Computed values

MnFeCo$_{3}$Ni$_{3}$ [P$\bar{4}$m2, #115] (-3% biaxial strain in the (001) plane) was studied in r²SCAN, where its lattice strain Δd/d$_{0}$ of the (001) planes equals 3.178 %.
Within LDA, Sr$_{2}$TiSnO$_{6}$ [P4mm, #99] (+1.5% biaxial strain in the (001) plane) is found to have a lattice strain Δd/d$_{0}$ of the (001) planes of -1.058 %.
Within PBEsol, Y$_{2}$Sc$_{2}$InN$_{5}$ [I4mm, #107] (-2% biaxial strain in the (001) plane) is found to have a lattice strain Δd/d$_{0}$ of the (001) planes of 2.092 %.
TaNb$_{2}$B$_{2}$ [P4/mbm, #127] (+4.5% biaxial strain in the (001) plane) was studied in r²SCAN, where its lattice strain Δd/d$_{0}$ of the (001) planes equals -2.677 %.
Within PBEsol, Pb3SnSTe3 [P4/mmm] (+1% biaxial strain in the (001) plane) is found to have a lattice strain Δd/d$_{0}$ of the (001) planes of -0.089 %.
Within PBE, CuAl2-type Zr$_{2}$Ni (+0.8% biaxial strain in the (001) plane) is found to have a lattice strain Δd/d$_{0}$ of the (001) planes of -0.846 %.
CoPtAl$_{2}$ [P4/mmm, #123] (-1% biaxial strain in the (001) plane) was studied in PBE, where its lattice strain Δd/d$_{0}$ of the (001) planes equals 1.332 %.
LaAu$_{2}$Si$_{2}$ [I4/mmm, #139] (-1% biaxial strain in the (001) plane) was studied in r²SCAN, where its lattice strain Δd/d$_{0}$ of the (001) planes equals 0.929 %.
SrPbTi2O6 [P4/mmm] (+1.5% biaxial strain in the (001) plane) was studied in r²SCAN, where its lattice strain Δd/d$_{0}$ of the (001) planes equals -1.013 %.
C$_{3}$Si [P$\bar{4}$m2, #115] (-2% biaxial strain in the (001) plane) was studied in PBEsol, where its lattice strain Δd/d$_{0}$ of the (001) planes equals 0.836 %.
niobium oxytrichloride (NbOCl$_{3}$) [P4$_{2}$/mnm, #136] (-2.4% biaxial strain in the (001) plane) was studied in r²SCAN+D3(BJ), where its lattice strain Δd/d$_{0}$ of the (001) planes equals 0.189 %.
HfZr$_{2}$NbO$_{8}$ [P$\bar{4}$m2, #115] (+0.75% biaxial strain in the (001) plane) was studied in PBE, where its lattice strain Δd/d$_{0}$ of the (001) planes equals -0.337 %.
Cd$_{2}$ZnSe$_{3}$ [I$\bar{4}$m2, #119] (-2% biaxial strain in the (001) plane) was studied in PBE, where its lattice strain Δd/d$_{0}$ of the (001) planes equals 2.503 %.
PbCdGeS$_{4}$ [I$\bar{4}$, #82] (-1.2% biaxial strain in the (001) plane) was studied in PBEsol, where its lattice strain Δd/d$_{0}$ of the (001) planes equals 2.630 %.
NbH [I4/mmm] (+0.75% biaxial strain in the (001) plane) was studied in r²SCAN, where its lattice strain Δd/d$_{0}$ of the (001) planes equals -0.596 %.
Within PBE, HfZrGe$_{2}$O$_{8}$ [I$\bar{4}$, #82] (+3% biaxial strain in the (001) plane) is found to have a lattice strain Δd/d$_{0}$ of the (001) planes of -2.422 %.
CaIn$_{2}$Si$_{2}$ [P4mm, #99] (+3% biaxial strain in the (001) plane) was studied in PBEsol, where its lattice strain Δd/d$_{0}$ of the (001) planes equals -1.933 %.
Within PBEsol, anti-Ruddlesden-Popper Ca4Sb2O [I4/mmm] (-1% biaxial strain in the (001) plane) is found to have a lattice strain Δd/d$_{0}$ of the (001) planes of 0.607 %.
CsBrF [I4/mmm] (+0.75% biaxial strain in the (001) plane) was studied in PBEsol, where its lattice strain Δd/d$_{0}$ of the (001) planes equals -0.335 %.
Nd2CuO4 [I4/mmm] (-1.5% biaxial strain in the (001) plane) was studied in PBEsol, where its lattice strain Δd/d$_{0}$ of the (001) planes equals 0.961 %.
ordered TiSi$_{0.625}$Ge$_{0.375}$ [P2/m, #10] (+4.5% biaxial strain in the (001) plane) was studied in PBEsol, where its lattice strain Δd/d$_{0}$ of the (001) planes equals -4.798 %.
LaYAl2O6 [I-42m] (+3% biaxial strain in the (001) plane) was studied in PBE, where its lattice strain Δd/d$_{0}$ of the (001) planes equals -2.050 %.
sodium iron arsenide (NaFeAs) [P4/nmm, #129] (-1% biaxial strain in the (001) plane) was studied in PBE, where its lattice strain Δd/d$_{0}$ of the (001) planes equals 0.959 %.
Within PBEsol, tetragonal lead titanate (+1% biaxial strain in the (001) plane) is found to have a lattice strain Δd/d$_{0}$ of the (001) planes of -2.378 %.